Simulation summary

wurtzite AlN, Al-site vanadium, charge -1, spin 3/2, about C1 symmetry, nucleus: V with 4 N at 2.06 to 2.11 Å, part of the defect and with the most spin; r2SCAN on HSE06 geometries (remark: transition-metal guests' couplings missed their lab check; the orbital term is left out, and may be large); isotropic ⁵¹V hyperfine coupling a -50.5 MHz; axial ⁵¹V hyperfine coupling b (A∥ = a + 2b) 10.3 MHz
cubic In₂O₃, In-site vanadium, charge +1, spin 1/2, on the In site with 6 O at a mean 2.19 Å, about C2 symmetry, nucleus: V with 6 O at 1.88 to 2.19 Å, part of the defect and with the most spin; HSE (remark: transition-metal guests' couplings missed their lab check; the orbital term is left out, and may be large); isotropic ⁵¹V hyperfine coupling a -127 MHz; axial ⁵¹V hyperfine coupling b (A∥ = a + 2b) -108 MHz
sinoite (N₂OSi₂), Si-site vanadium, charge -2, spin 3/2, about C1 symmetry, nucleus: V with 1 O at 1.92 Å and 3 N at 2.04 to 2.05 Å, part of the defect and with the most spin; PBEsol on HSE06 geometries (remark: transition-metal guests' couplings missed their lab check; the orbital term is left out, and may be large); isotropic ⁵¹V hyperfine coupling a -70.2 MHz; axial ⁵¹V hyperfine coupling b (A∥ = a + 2b) 8.65 MHz
zinc-blende GeSi (F4̄3m, no. 216), Si-site vanadium, an ordered alloy, charge -1, spin 1, about Td symmetry, nucleus: V with 4 Ge at 2.47 Å, part of the defect and with the most spin; r2SCAN on HSE06 geometries (remark: transition-metal guests' couplings missed their lab check; the orbital term is left out, and may be large); isotropic ⁵¹V hyperfine coupling a 44.9 MHz; axial ⁵¹V hyperfine coupling b (A∥ = a + 2b) 0.00 MHz